Computed values

[r2SCAN] Sc₂Mg₂Ni (I4/mmm): mean Bader charge (Sc) = 1.28 e, mean Bader charge (Mg) = -0.22 e, mean Bader charge (Ni) = -2.13 e
[r2SCAN] Ba₃SrSn₄O₁₂ (Pmmm): mean Bader charge (Ba) = 1.58 e, mean Bader charge (Sr) = 1.65 e, mean Bader charge (Sn) = 2.60 e, mean Bader charge (O) = -1.40 e
[r2SCAN] MgPd₆As₂ (C2/m): mean Bader charge (Mg) = 1.62 e, mean Bader charge (Pd) = -0.28 e, mean Bader charge (As) = 0.04 e
[r2SCAN] TmNi₄As₂ (P4₂/mnm): mean Bader charge (Tm) = 1.67 e, mean Bader charge (Ni) = -0.05 e, mean Bader charge (As) = -0.73 e
[r2SCAN] TaNb₅Ru₆ (Cmmm): mean Bader charge (Ta) = 1.27 e, mean Bader charge (Nb) = 1.12 e, mean Bader charge (Ru) = -1.14 e
[r2SCAN+rVV10] ScSeBr (Pmmn): mean Bader charge (Sc) = 1.84 e, mean Bader charge (Se) = -1.19 e, mean Bader charge (Br) = -0.66 e
[r2SCAN+rVV10] Zr(BH₄)₄ (P4̄3m): mean Bader charge (Zr) = 2.29 e, mean Bader charge (B) = 1.76 e, mean Bader charge (H) = -0.58 e
[r2SCAN] ScTiCuGa (F4̄3m): mean Bader charge (Sc) = 1.46 e, mean Bader charge (Ti) = 1.07 e, mean Bader charge (Cu) = -1.06 e, mean Bader charge (Ga) = -1.47 e
[r2SCAN] Yb5Pd2 (C2/c): mean Bader charge (Yb) = 0.91 e, mean Bader charge (Pd) = -2.29 e
[r2SCAN] AgTa₄S₈ (P6₃/mmc): mean Bader charge (Ag) = 0.57 e, mean Bader charge (Ta) = 1.80 e, mean Bader charge (S) = -0.97 e
[r2SCAN+rVV10] K₂MnPo₂ (Ibam): mean Bader charge (K) = 0.78 e, mean Bader charge (Mn) = 0.79 e, mean Bader charge (Po) = -1.18 e
[r2SCAN] HfMoGa₆ (P4/mmm): mean Bader charge (Hf) = 1.26 e, mean Bader charge (Mo) = 0.11 e, mean Bader charge (Ga) = -0.23 e
[r2SCAN] KGe₂N₃ (Cmc2₁): mean Bader charge (K) = 0.79 e, mean Bader charge (Ge) = 2.12 e, mean Bader charge (N) = -1.68 e
[r2SCAN+rVV10] La8P3Te4S (R-3m): mean Bader charge (La) = 1.58 e, mean Bader charge (P) = -1.91 e, mean Bader charge (Te) = -1.34 e, mean Bader charge (S) = -1.56 e
[r2SCAN+rVV10] C₁₄H₇ClN₄O₅ (P1̄): mean Bader charge (C) = 0.27 e, mean Bader charge (H) = 0.20 e, mean Bader charge (O) = -0.62 e, mean Bader charge (N) = -0.46 e, mean Bader charge (Cl) = -0.17 e
[r2SCAN+U] CdMoO2(PO4) (P21/c): mean Bader charge (Cd) = 1.46 e, mean Bader charge (Mo) = 2.66 e, mean Bader charge (P) = 3.89 e, mean Bader charge (O) = -1.33 e